## HfO$_{2}$ (Pca2$_{1}$), gap: G0W0, wavelength: 532, thickness: 500
G₀W₀@r2SCAN results
calculated target G0W0 bandgap for the scissors-shifted spectrum: 6.52 eV
lab value: HfO2 (amorphous): band gap = 5.7 eV (electron energy loss spectroscopy)

## MgMo2O4 (Fd-3m)
r2SCAN+U+rVV10 results
volume: 12.0 Å³ per atom

## BeMgSb$_{4}$Si$_{2}$ (I$\bar{4}$)
strained cells' levels (r2SCAN, without spin-orbit coupling) results
DP constant for holes: 1.9 eV

## Dion–Jacobson layered perovskite Ca$_{2}$KNb$_{3}$O$_{10}$ (P2$_{1}$/m)
DFT-HSE06 results
net magnetic moment μ: 0.00 μ_B/atom

## Mg$_{2}$Na$_{3}$Sn (I4$_{1}$/amd), no spin
DFT-r2SCAN results
formation energy per atom: -0.12 eV/atom

## YInSn2 (Cmmm), (010) surface
DFT-r2SCAN results
WF: 4.38 eV

## Ti3N2 (Immm)
DFT-r2SCAN results
net magnetic moment μ: 0.00 μ_B/atom

## ClO$_{4}$Y$_{3}$ (Cmcm)
DFT-HSE06 results
calculated lowest direct bandgap: 5.70 eV
calculated E$_{gap}$ with SO coupling: 5.70 eV